DFT-r2SCAN predicts that Nb4TaBa3O15 (P4/mbm, no. 127) has a D_calc of 6.28 g/cm^3, a decomposition energy (negative if stable) of 0 meV per atom, an energy of cohesion of 6.74 eV per atom and a DOS at E_F of 0.08 per eV per atom. DFT-r2SCAN gives Pt8Sr2P (Amm2, no. 38) a D_calc of 14.33 g/cm^3, a decomposition energy (negative if stable) of -38 meV per atom, an energy of cohesion of 5.56 eV per atom and a DOS at E_F of 0.40 per eV per atom. DFT-r2SCAN gives Lu2Co3Al (R-3m) a D_calc of 9.75 g/cm^3, a decomposition energy (negative if stable) of 15 meV per atom, an energy of cohesion of 4.71 eV per atom and a DOS at E_F of 0.67 per eV per atom. r²SCAN+U predicts that NiGeO4 (I41md, no. 109) has a D_calc of 6.02 g/cm^3, a decomposition energy (negative if stable) of 167 meV per atom and a DOS at E_F of 0.02 per eV per atom. DFT-r2SCAN gives ZnRuTm (Pnma, no. 62) a D_calc of 10.38 g/cm^3, a decomposition energy (negative if stable) of 75 meV per atom and a DOS at E_F of 0.51 per eV per atom. DFT-r2SCAN gives Y2B4C (Pbam, no. 55) a D_calc of 4.80 g/cm^3, a decomposition energy (negative if stable) of 100 meV per atom, an energy of cohesion of 6.35 eV per atom and a DOS at E_F of 0.22 per eV per atom. DFT-r2SCAN predicts that ZnMg2N2 (I4/mmm, no. 139) has a D_calc of 3.97 g/cm^3, a decomposition energy (negative if stable) of 62 meV per atom and an energy of cohesion of 3.50 eV per atom. DFT-r2SCAN predicts that CsSb2S4 (P-1, no. 2) has a D_calc of 3.99 g/cm^3, a decomposition energy (negative if stable) of -4 meV per atom and an energy of cohesion of 3.13 eV per atom. DFT-r2SCAN gives LaCaN4 (I41/amd, no. 141) a D_calc of 4.74 g/cm^3, a decomposition energy (negative if stable) of 57 meV per atom, an energy of cohesion of 4.98 eV per atom and a DOS at E_F of 0.49 per eV per atom. r²SCAN+rVV10 gives Ca3BO3P (P63/mmc, no. 194) a D_calc of 2.69 g/cm^3, a decomposition energy (negative if stable) of -9 meV per atom and an energy of cohesion of 5.77 eV per atom. DFT-r2SCAN gives Bi3Mg4Rb (P4/mmm, no. 123) a D_calc of 5.12 g/cm^3, a decomposition energy (negative if stable) of -43 meV per atom and an energy of cohesion of 2.28 eV per atom. DFT-r2SCAN gives Nb2CaO4 (Pbcm, no. 57) a D_calc of 5.48 g/cm^3, a decomposition energy (negative if stable) of -81 meV per atom and an energy of cohesion of 6.67 eV per atom. DFT-r2SCAN predicts that Ga4CdAs4S (R3m, no. 160) has a D_calc of 5.17 g/cm^3, a decomposition energy (negative if stable) of 7 meV per atom and an energy of cohesion of 3.20 eV per atom. DFT-r2SCAN predicts that MgMnPd6 (I4mm) has a D_calc of 9.90 g/cm^3, a decomposition energy (negative if stable) of 2 meV per atom, an energy of cohesion of 4.11 eV per atom and a DOS at E_F of 0.79 per eV per atom. DFT-r2SCAN gives Li3BiO4 (P2/c) a D_calc of 5.97 g/cm^3, a decomposition energy (negative if stable) of -34 meV per atom and an energy of cohesion of 3.97 eV per atom. r²SCAN+rVV10 gives silver selenate (Fddd, no. 70) a D_calc of 6.12 g/cm^3, a decomposition energy (negative if stable) of -51 meV per atom and an energy of cohesion of 3.49 eV per atom. r²SCAN+rVV10 predicts that SrGeN (P4/nmm, no. 129) has a D_calc of 5.26 g/cm^3, a decomposition energy (negative if stable) of 54 meV per atom, an energy of cohesion of 4.34 eV per atom and a DOS at E_F of 0.20 per eV per atom. r²SCAN+rVV10 predicts that La4SiO2 (R-3m) has a D_calc of 6.13 g/cm^3, a decomposition energy (negative if stable) of 245 meV per atom, an energy of cohesion of 5.73 eV per atom and a DOS at E_F of 0.41 per eV per atom. DFT-r2SCAN predicts that Al2MgSi2 (P-3m1, no. 164) has a D_calc of 2.34 g/cm^3, a decomposition energy (negative if stable) of 38 meV per atom, an energy of cohesion of 3.67 eV per atom and a DOS at E_F of 0.13 per eV per atom. DFT-r2SCAN predicts that GaZnLa (P63/mmc, no. 194) has a D_calc of 6.47 g/cm^3, a decomposition energy (negative if stable) of 24 meV per atom, an energy of cohesion of 3.35 eV per atom and a DOS at E_F of 0.38 per eV per atom. r²SCAN+rVV10 gives Cd2Mg2Te3Se (Cm, no. 8) a D_calc of 4.76 g/cm^3, a decomposition energy (negative if stable) of 34 meV per atom and an energy of cohesion of 2.91 eV per atom. DFT-r2SCAN predicts that PdV7 (I4/mmm, no. 139) has a D_calc of 7.20 g/cm^3, a decomposition energy (negative if stable) of 9 meV per atom, an energy of cohesion of 4.69 eV per atom and a DOS at E_F of 0.80 per eV per atom. rev-vdW-DF2 gives HgC4F6 (P-1, no. 2) a D_calc of 3.74 g/cm^3 and a decomposition energy (negative if stable) of 485 meV per atom. r²SCAN+U+rVV10 gives Mo2MgO4 (Fd-3m, no. 227) a D_calc of 5.54 g/cm^3 and a decomposition energy (negative if stable) of 6 meV per atom. r²SCAN+rVV10 predicts that In3AsSe2S (Pmn21) has a D_calc of 5.09 g/cm^3, a decomposition energy (negative if stable) of 36 meV per atom and an energy of cohesion of 3.35 eV per atom. In the lab, La2O3 (P-3m1) shows a density of 6.57 g/cm³ (hexagonal, theoretical density) and a cohesive energy of 7.052 eV per atom (heats of formation). DFT-r2SCAN gives hexagonal lanthanum oxide a D_calc of 6.58 g/cm^3, a decomposition energy (negative if stable) of -446 meV per atom and an energy of cohesion of 6.96 eV per atom. DFT-r2SCAN gives AlBa3O5 (I4/mcm, no. 140) a D_calc of 5.65 g/cm^3, a decomposition energy (negative if stable) of 55 meV per atom, an energy of cohesion of 5.50 eV per atom and a DOS at E_F of 0.51 per eV per atom. DFT-r2SCAN predicts that ScHfN (P-6m2) has a D_calc of 8.51 g/cm^3, a decomposition energy (negative if stable) of 121 meV per atom, an energy of cohesion of 6.41 eV per atom and a DOS at E_F of 0.31 per eV per atom. DFT-r2SCAN gives gasparite-(La) (lanthanum arsenate) a D_calc of 5.53 g/cm^3, a decomposition energy (negative if stable) of -186 meV per atom and an energy of cohesion of 5.60 eV per atom. DFT-r2SCAN predicts that Zr6N5 (C2/m, no. 12) has a D_calc of 7.06 g/cm^3, a decomposition energy (negative if stable) of -1 meV per atom, an energy of cohesion of 7.07 eV per atom and a DOS at E_F of 0.38 per eV per atom. DFT-r2SCAN gives CdLaO (P4/nmm, no. 129) a D_calc of 6.32 g/cm^3, a decomposition energy (negative if stable) of 31 meV per atom, an energy of cohesion of 4.80 eV per atom and a DOS at E_F of 0.35 per eV per atom. r²SCAN+U gives V3Mg3CuKO12 (C2/c, no. 15) a D_calc of 3.52 g/cm^3.